Computed values

- hexagonal La2O3 (P-3m1), Ni on La's site, charge +1, spin 2, about Cs symmetry, nucleus: Ni with 4 O at 1.86 to 1.93 Å, part of the defect and with the most spin: PBEsol on HSE06 geometries (remark: transition-metal guests' couplings missed their lab check; a lower, rearranged state exists; the orbital term is left out, and may be large) ⁶¹Ni anisotropic hyperfine coupling (A_∥ − A_iso)/2 11.2 MHz